DFT results

## Si vacancy with added 3 H near the interface of nitrided SiO2 on 4H-SiC(11-20), 2.2 Å deep in the 4H-SiC, measured from interface 1
r2SCAN results
remark: one site in one model; the defect moves or rebonds away from this site; not checked against measurements
binding energy (positive if bound) relative to 3 separate atoms of interstitial H 6.8 Å into the 4H-SiC (Fermi level at the VBM of 4H-SiC): 6.14 eV